First-principles data

P_Se in free-standing puckered monolayer GeSe was studied in dielectric-dependent range-separated hybrid r2SCAN, where its stable defect charge q (EF = midgap) equals -1 e, its upper end of the range of stable charges equals 1 e and its minimum stable charge state equals -1 e. Within r2SCAN+rVV10, Ga vacancy in freestanding monolayer GaSe is found to have a stable defect charge q (EF = midgap) of -1 e. lithium interstitial embedded in the layer of an unsupported 2H-MoSe2 monolayer was studied in dielectric-dependent range-separated hybrid r2SCAN, where its stable defect charge q (EF = midgap) equals 0.00 e, its upper end of the range of stable charges equals 0.00 e and its minimum stable charge state equals -1 e. Within r2SCAN+rVV10, a vacancy of Te beside a vacancy of Te across the layer in free-standing monolayer 2H-WTe2 is found to have a stable defect charge q (EF = midgap) of 0.00 e.